When a W substitutional on Hf (W_Hf) in trigonal ScHf2B6 (P-31m, no. 162) (1 in 12) is calculated with r²SCAN, the density of states within about 0.4 eV of the Fermi level is 0.126 states/eV per atom.
We ran r²SCAN on a Cu substitutional on Ti (Cu_Ti) in antiferrodistortive strontium titanate (1 in 8) and found that its substitution energy is 10.1 eV.
We ran HSE on hexagonal VMoN2 (P-6m2, no. 187) and found that its calculated band gap is 0.0 eV.
We ran HSE on LaBiAl2O6 (Imm2) and found that its calculated widest gap near the Fermi level is 4.785 eV and its calculated gap between filled and empty levels is 4.785 eV.
When tetragonal AgTeCl5F (I4mm, no. 107) is calculated with r²SCAN (remark: doubtful: the cell and its end members may not have kept one structure), the energy of mixing from AgTeF6 and AgTeCl6 in the Fm-3m structure is 5.341 meV/atom.
When a neutral vacancy on the O sublattice (V_O) (next to 1 H and 1 S) in gunningite (H2ZnSO5) (36-atom cell) is calculated with HSE, the calculated widest gap near the Fermi level is 5.371 eV and the calculated gap between filled and empty levels is 5.371 eV.
We ran PET-OMat-S+D3(BJ) (machine-learned potential) on the (001) surface of monoclinic gadolinium disulfide (P2_1/c, no. 14) (11.6 Å film) and found that its surface energy is 1.1 J/m².
We ran HSEsol on rhombohedral Nb2Mo3 (R-3m, no. 166) and found that its calculated band gap is 0.0 eV.
When the (100) surface of CdHg3ZnTe5 (Imm2) (4.5 Å film) is calculated with PET-OMAD-S+D3(BJ) (machine-learned potential), the surface energy is 0.4 J/m².
When the (101) surface of tetragonal Rh3Si (I4/mcm, no. 140) (8.6 Å film) is calculated with MS1 (remark: doubtful: it includes the strain energy of another functional's geometry), the surface energy is 2.2 J/m².
When tetragonal EuGa2Al2 (I4/mmm, no. 139) is calculated with r²SCAN, the density of states within about 0.4 eV of the Fermi level is 0.576 states/eV per atom, the spin polarisation near the Fermi level is 54.89 % and the largest spin moment on one atom is 6.506 μB.
When tetragonal AgCu4 (P4/nmm, no. 129) is calculated with r²SCAN (remark: doubtful: it relaxed to a cell whose proportions differ from the given one's by over 8%), the energy of formation is 0.1 eV per atom.